[DD-PBE0 on HSE06 geometries] 4H-CSi, Mn_Si, 4H polytype, charge +1, spin 1, on the hexagonal site of Si, about C3v symmetry, nucleus: Si with 4 C at 1.88 to 1.90 Å, 3.1 Å from the atom with the most spin, mean of 9 alike (remark: may be spin-contaminated; the isotropic part lacks core polarization): Si-29 contact hyperfine constant = -13.1 MHz, ²⁹Si dipolar hyperfine coupling T (A∥ = a_iso + 2T) = -1.18 MHz
[HSE] Si, Zn_Si, charge 0, spin 1, about C3v symmetry, nucleus: Si with 4 Si at 2.33 to 2.36 Å, 3.95 Å from the atom with the most spin, mean of 3 alike (remark: the ground state is unsure; sensitive to the k-mesh; the isotropic part lacks core polarization): Si-29 contact hyperfine constant = 3.33 MHz, ²⁹Si dipolar hyperfine coupling T (A∥ = a_iso + 2T) = -0.74 MHz
[r2SCAN on HSE06 geometries] α-quartz O2Si, Zn_Si, charge -1, spin 1/2, about C2 symmetry, nucleus: Si with 4 O at 1.59 to 1.63 Å, 1.59 Å from the atom with the most spin, mean of 2 alike (remark: the isotropic part lacks core polarization): Si-29 contact hyperfine constant = 7.97 MHz, ²⁹Si dipolar hyperfine coupling T (A∥ = a_iso + 2T) = -0.68 MHz
[HSE] beta-N4Si3, (O_N + P_Si) complex, charge +1, spin 1/2, on the N site with 3 Si at a mean 1.73 Å, about Cs symmetry, nucleus: Si with 4 N at 1.70 to 1.78 Å, 2.89 Å from the atom with the most spin, mean of 2 alike (remark: this charge is never the stable one; the isotropic part lacks core polarization): Si-29 contact hyperfine constant = 3.40 MHz, ²⁹Si dipolar hyperfine coupling T (A∥ = a_iso + 2T) = -0.47 MHz